compound & space group & method & remark & maximum zone-center phonon frequency (no LO-TO splitting) [cm^-1] \\
\hline
intermetallic LaCo$_2$Al & No. 166 & DFT (PBEsol) & doubtful: it relaxed to a cell whose proportions differ from the given one's by over 8%; without LO-TO splitting & 375 \\
CaWF$_6$ (calcium tungsten fluoride) & No. 225 & r2SCAN meta-GGA & without LO-TO splitting & 662 \\
B2CTe & I-42d & PET-OMat-S (machine-learned potential) & without LO-TO splitting & 834 \\
intermetallic BaRh$_2$Ga & No. 166 & HSE06 hybrid DFT & without LO-TO splitting & 222 \\